First-principles data

| compound | space group | system | theory | remark | result | experimental value |
|---|---|---|---|---|---|---|
| chalcopyrite AgInSe2 | - | +0.5% biaxial strain in the (110) plane | r²SCANh | - | calculated smallest direct gap 0.982 eV; strain energy 0.317 meV atom⁻¹; average in-plane normal stress (+ tensile, − compressive) 0.366 GPa | unstrained AgInSe2 (chalcopyrite, I-42d): band gap 1.2 eV (direct) |
| CaSrMgMoO6 | F-43m, cubic | - | PET-MAD-S 1.6 (machine-learned potential) | - | frequency of the lowest Γ-point optical mode (negative values denote imaginary frequencies) -177.6 cm-1 | - |
| WNb5C6 | P-6m2, hexagonal | - | hybrid DFT (HSE06) | - | density of electronic states g(E) within roughly 0.4 eV on either side of the Fermi level 0.539 states/eV per atom | - |
| Sr3Ca3Ga4As8 | C2, monoclinic | - | rev-vdW-DF2 | - | E_f -0.87 eV/atom | - |
| Rb2ZrCl6 | R-3 | +2.4% biaxial strain in the (11-20) plane | rVV10 | - | strain energy 3.349 meV atom⁻¹; average in-plane normal stress (+ tensile, − compressive) 0.757 GPa | - |
| Al4P3Sb | R3m | - | DFT-PBEsol | - | frequency of the lowest Γ-point optical mode (negative values denote imaginary frequencies) 51.88 cm-1; average lattice thermal conductivity at 300 K 23.04 W/m·K; 300 K lattice thermal conductivity (LTC) transverse to the c axis 30.14 W/m·K; directionally averaged lattice thermal conductivity at 300 K without isotope scattering 23.23 W/m·K | - |
| BaSrPdAg | Amm2 | -1% biaxial strain in the (001) plane | r²SCAN+SOC | - | V/N 31.0 Å3/atom | - |
| Mg3Hf4Zr2 | P-1, triclinic | at 3 GPa | DFT-PBEsol | - | V/N 21.4 Å3/atom | - |
| Ni8Sn | I4/mmm, tetragonal | -1.5% biaxial strain in the (001) plane | DFT-PBEsol | - | V/N 11.1 Å3/atom | - |
| Fe8Ga2AlZn | P-1, triclinic | - | DFT (r2SCAN) | - | crystallographic density Dx 7.670 g/cc; mean nearest-neighbor separation 2.466 Å; cell parameter a 4.814 Å; cell parameter along the b axis 4.823 Å; c-axis lattice parameter 6.498 Å; mean bond length at the Al site for 14-fold coordination 2.675 Å | - |
| CuGePO | R3m | - | hybrid DFT (HSE06) | without LO-TO splitting | maximum zone-center phonon frequency (no LO-TO splitting) 724 cm-1 | - |
| Ba2CuAg3O4 | C2/m, monoclinic | - | MACE-MPA-0 (machine-learned potential) | - | maximum zone-centre phonon frequency ω_max of the modelled cell 559.4 cm-1; mixing energy relative to BaCu2O2 and BaAg2O2 in the I41/amd structure -2.638 meV atom⁻¹ | - |
| In2Al3As3P2 | R3m, rhombohedral | - | DFT-PBEsol | without LO-TO splitting | maximum zone-center phonon frequency (no LO-TO splitting) 441 cm-1 | - |
| RbNaSb2S4 | C2, monoclinic | - | MACE-MPA-0 (machine-learned potential) | doubtful: it relaxed to a cell whose proportions differ from the given one's by over 8% | V/N 31.2 Å3/atom | - |
| Zr2CoAl8 | P4/mmm, tetragonal | - | MACE-MPA-0 (machine-learned potential) | without LO-TO splitting | maximum zone-center phonon frequency (no LO-TO splitting) 390 cm-1 | - |
| Mg2Zr2Li | I4/mmm, tetragonal | - | DFT-PBEsol | - | frequency of the lowest Γ-point optical mode (negative values denote imaginary frequencies) 79.72 cm-1 | - |
| TaB2 | Pmmn, orthorhombic | - | rev-vdW-DF2 | without LO-TO splitting | maximum zone-center phonon frequency (no LO-TO splitting) 709 cm-1 | - |
| Rb2SeBr4 | I4/mmm, tetragonal | +2% biaxial strain in the (110) plane, other dimensions held | GW (G0W0@PBE) | - | calculated energy gap 3.89 eV | - |
| TiRu2Ge | Fm-3m | +5.4% shear strain between [110] and [001] | hybrid DFT (HSE06) | doubtful | calculated energy gap 0.34 eV | - |
| InGa6As5Sb2 | Imm2, orthorhombic | +1% biaxial strain in the (001) plane | DFT-PBEsol | without LO-TO splitting | maximum zone-center phonon frequency (no LO-TO splitting) 254 cm-1 | - |
| Ti2CuPb | P4/mmm, tetragonal | - | hybrid DFT (HSE06) | - | V/N 17.2 Å3/atom | - |
| K2SrNi2S4 | C2/m | - | DFT-PBEsol | - | V/N 23.7 Å3/atom | - |
| FrK4Br5 | Immm, orthorhombic | - | DFT-PBEsol | doubtful | hole effective mass (harmonic mean over directions) 0.930 m0 | - |
| Ta8In | I4/mmm | - | DFT (r2SCAN) | without LO-TO splitting | maximum zone-center phonon frequency (no LO-TO splitting) 185 cm-1 | - |